{"compound": "Pt2RhW", "space_group": "I-4m2", "method": "DFT-r2SCAN", "minimum rhodium–platinum bond distance d_min [Å]": 2.76, "minimum tungsten–platinum bond distance d_min [Å]": 2.76}